{"compound": "tetragonal Sr2OTe", "space_group": "P4/nmm", "method": "HSEsol", "theoretical band gap [eV]": 2.75}
{"compound": "monoclinic Zn3AgLa2", "space_group": "Cm", "method": "GGA-PBEsol", "theoretical band gap [eV]": 0.00}
{"compound": "monoclinic PtPd3Ge4", "space_group": "Pm", "method": "GGA-PBEsol", "theoretical band gap [eV]": 0.00}
{"compound": "orthorhombic selenium dioxide (SeO2)", "space_group": "Pmc21", "system": "+3% uniaxial strain along [010], other dimensions held", "method": "DD-r2SCANH", "theoretical band gap [eV]": 6.47}
{"compound": "monoclinic magnesium sesquicarbide (Mg2C3)", "space_group": "C2/m", "system": "+3.6% uniaxial strain along [001], other dimensions held", "method": "DD-RSH-CAM", "theoretical band gap [eV]": 2.41}
{"compound": "orthorhombic Ga3BP3Sb", "space_group": "Amm2", "method": "evGW0@PBEsol", "theoretical band gap [eV]": 1.41}
{"compound": "Ta3Ir4Cu", "space_group": "Pmmm", "method": "HISS", "theoretical band gap [eV]": 0.00}
{"compound": "trigonal Zn2Mg2SSe3", "space_group": "P3m1", "system": "-2% uniaxial strain along [11-20]", "method": "B1WC", "theoretical band gap [eV]": 2.51}